First-principles data

bond scission in Ti(CH3)Cl3* giving TiCl3* and CH3* on the Al-terminated (110) facet of Al3Ti bearing 17.1 Al adatoms per nm², slab area 1.4 × 10⁻¹⁴ cm² per cell
functional: harmonic transition-state theory on r2SCAN+rVV10//rev-vdW-DF2
remark: the same calculation in rev-vdW-DF2 missed its lab check on clean surfaces' barriers; the path may rise further; only an estimate, as no saddle converged; may be too fast, as any rise to the separated fragments isn't counted
log10(kf/s⁻¹) at 200 °C: 10.2
log10(kf/s⁻¹) at 300 °C: 10.5
log10(kf/s⁻¹) at 400 °C: 10.7
log10 of the reactive uptake coefficient per gas-surface collision at T = 300 °C: -1.9

elementary step CCH2CHCC* + * → CCHCHCC* + H* on Ir(100)
functional: harmonic transition-state theory on optB88-vdW//rev-vdW-DF2
remark: the same calculation in rev-vdW-DF2 missed its lab check on barriers
log10(kf/s⁻¹) at 200 °C: 4.8
log10(kf/s⁻¹) at 300 °C: 6.2
log10(kf/s⁻¹) at 400 °C: 7.3
300 °C reverse rate constant per site at unit coverages, log10(k/s⁻¹): 4.3

reaction Cu(hfac)(vtms)* → Cu(vtms)* + hfac* on Al-terminated θ-CuAl2(001) precovered with 5.5 C2H5 per nm², 1.83 nm² cell, hfac: hexafluoroacetylacetonate, vtms: vinyltrimethylsilane, SiC5H12
functional: harmonic transition-state theory on r2SCAN+rVV10//rev-vdW-DF2
remark: the same calculation in rev-vdW-DF2 missed its lab check on clean surfaces' barriers; the surface itself rearranges; it may split as it lands; the layer rearranges into a higher form than its reference, and a lower one may exist; no saddle was found on the path; may be too fast, as any rise to the separated fragments isn't counted
log10(kf/s⁻¹) at 200 °C: 4.8
log10(kf/s⁻¹) at 300 °C: 5.9
log10(kf/s⁻¹) at 400 °C: 6.8

reaction SiBr* + H* → HBr* + Si* on Si-terminated ZrSi2(021) (axes c < a < b)
functional: harmonic transition-state theory on optB88-vdW//rev-vdW-DF2
remark: the same calculation in rev-vdW-DF2 missed its lab check on barriers; only an estimate, as no saddle converged
log10 of the forward rate coefficient in s⁻¹ per surface site at 200 °C, for unit coverages of the reactants: -5.3
log10 of the forward rate coefficient in s⁻¹ per surface site at 300 °C, for unit coverages of the reactants: -2.1
log10 of the forward rate coefficient in s⁻¹ per surface site at 400 °C, for unit coverages of the reactants: 0.1
300 °C reverse rate constant per site at unit coverages, log10(k/s⁻¹): 10.4

reaction Rh(EtCp)(cod)* → Rh(cyclo[CH2CH2CHCHCH2CHCHCH])(EtCp)* + H* on Rh(111) precovered with 1.3 (EtCp) per nm², 1.57 nm² cell, cod: 1,5-cyclooctadiene
functional: harmonic transition-state theory on optB88-vdW//rev-vdW-DF2
remark: the same calculation in rev-vdW-DF2 missed its lab check on clean surfaces' barriers; may be too fast, as any rise to the separated fragments isn't counted
log10(kf/s⁻¹) at 200 °C: 7.8
log10(kf/s⁻¹) at 300 °C: 8.6
log10(kf/s⁻¹) at 400 °C: 9.2

CH3N(CH)NH2* dissociation into CH3NCH* and NH2* on W(110)
functional: harmonic transition-state theory on r2SCAN+rVV10//rev-vdW-DF2
remark: the same calculation in rev-vdW-DF2 missed its lab check on barriers
log10(kf/s⁻¹) at 200 °C: 9.4
log10(kf/s⁻¹) at 300 °C: 10.1
log10(kf/s⁻¹) at 400 °C: 10.6
300 °C reverse rate constant per site at unit coverages, log10(k/s⁻¹): -14.5

SiBr2CH3(ads) → SiBrCH3(ads) + Br(ads) on tetragonal MoSi2(110) (Mo/Si termination)
functional: harmonic transition-state theory on RPBE//rev-vdW-DF2
remark: no saddle, and the path may rise further
log10(kf/s⁻¹) at 200 °C: 11.6
log10(kf/s⁻¹) at 300 °C: 11.8
log10(kf/s⁻¹) at 400 °C: 12.0
300 °C reverse rate constant per site at unit coverages, log10(k/s⁻¹): 11.7

the reaction CH3CH2CH3* → CH3CH2CH2* + H* on Si/Ti-terminated Ti5Si3(0001)
functional: harmonic transition-state theory on r2SCAN+rVV10//rev-vdW-DF2
remark: the same calculation in rev-vdW-DF2 missed its lab check on barriers; run without spin, with rev-vdW-DF2's change with spin added; the program warned about an electronic state
log10(kf/s⁻¹) at 200 °C: 10.0
log10(kf/s⁻¹) at 300 °C: 10.4
log10(kf/s⁻¹) at 400 °C: 10.7
300 °C reverse rate constant per site at unit coverages, log10(k/s⁻¹): -7.0
log10 of the reactive uptake coefficient per gas-surface collision at T = 300 °C: -1.4

decomposition of OH* to H* and O* on the (110) surface of Mo3Si, Si-terminated and precovered with 11.8 O per nm², slab area 1.35 × 10⁻¹⁴ cm² per cell
functional: harmonic transition-state theory on rev-vdW-DF2
remark: this method missed its lab check on clean surfaces' barriers; the surface itself rearranges; the layer has a lower arrangement that the search missed; the layer rearranges into a higher form than its reference, and a lower one may exist
log10(kf/s⁻¹) at 200 °C: -1.3
log10(kf/s⁻¹) at 300 °C: 1.1
log10(kf/s⁻¹) at 400 °C: 2.8

(CH3)3CNH2(ads) → CH3C(CH2)(CH3)NH2(ads) + H(ads) on Mo(110) at a (CH3)3CN precoverage of 2.9 nm⁻², slab area 1.75 × 10⁻¹⁴ cm² per cell
functional: harmonic transition-state theory on optB88-vdW//rev-vdW-DF2
remark: the same calculation in rev-vdW-DF2 missed its lab check on clean surfaces' barriers; may be too fast, as any rise to the separated fragments isn't counted
log10(kf/s⁻¹) at 200 °C: 4.3
log10(kf/s⁻¹) at 300 °C: 5.7
log10(kf/s⁻¹) at 400 °C: 6.7
log10 of the reactive uptake coefficient at 300 °C, excluding site blocking by the layer: -7.8

surface reaction Al(CH3CH(CH2)CH3)3Cl(ads) → Al(CH3CH(CH2)CH3)2Cl(ads) + CH3CH(CH2)CH3(ads) on aluminum-terminated NiAl(100)
functional: harmonic transition-state theory on RPBE//rev-vdW-DF2
log10(kf/s⁻¹) at 200 °C: 11.4
log10(kf/s⁻¹) at 300 °C: 11.8
log10(kf/s⁻¹) at 400 °C: 12.0
300 °C reverse rate constant per site at unit coverages, log10(k/s⁻¹): 1.8

the reaction O2* → 2 O* on Ru(0001) precovered with 5.9 CO per nm², 1.02 nm² cell
functional: harmonic transition-state theory on optB88-vdW//rev-vdW-DF2
remark: the same calculation in rev-vdW-DF2 missed its lab check on clean surfaces' barriers; an adsorbed state may be short-lived; no saddle, as the path falls straight to the products
log10(kf/s⁻¹) at 200 °C: 12.0
log10(kf/s⁻¹) at 300 °C: 12.1
log10(kf/s⁻¹) at 400 °C: 12.2